First-principles data

fluorine substituting for oxygen in amorphous InGaZnO$_4$ generated with a cooling rate of 270 K/ps, at an O site with original Ga–O bonds of 1.90 and 2.04 Å and In–O bonds of 2.12 and 2.30 Å
functional: DD-PBE0
remark: a learned potential made the glass; not checked against measurements; one site in one model; one of its charges may have a lower form; includes a lasting rearrangement of the glass
(+1/-1) transition level below the conduction band: -0.60 eV